Calculated properties

Q: What does rev-vdW-DF2//r²SCAN+rVV10 give for the reaction [CO2]H* + RuO4 → [CO2]ORuO2(OH)* at a full inhibitor layer of HCOOH (bound by HCOOH + OH* → CHO2* + H2O; 1.4 per nm²) on methylated a-SiO2 slab modeling SiOCH, bearing 2.8 Si-CH3 groups and 1.4 OH groups per nm² (1.45 nm² cell) (remark: not checked against measurements; one patch of a glass that a learned potential made; the slab may have a lower form)?
A: The apparent barrier (transition state vs. separated reactants) is 0.37 eV, the ΔE‡ (from the adsorbed state) is 0.76 eV and the E(adsorbed products) − E(separated reactants) is -1.52 eV.